Computed values

Within HSE06, gallium on the arsenic site near the HfO2/GaAs(110) interface (distance into GaAs from interface 1 of 1.1 Å, interface 1 being the upper (110) face of GaAs against HfO2, neighbours 3 Ga + 1 Hf) (remark: one site in one model; not converged with the cell's size; this method missed its lab check) is found to have a defect level above the GaAs VBM for a change of charge from -1 to -2 with atoms frozen in the initial-state geometry of 1.61 eV, a Franck-Condon relaxation energy in charge state -2 after the vertical transition from -1 of 0.57 eV, a defect level above the GaAs VBM for a change of charge from -2 to -1 with atoms frozen in the initial-state geometry of 0.38 eV, a Franck-Condon relaxation energy in charge state -1 after the vertical transition from -2 of 0.66 eV and a mass-weighted structural difference between the equilibrium geometries in charge states -1 and -2 of 5.9 amu^½ Å.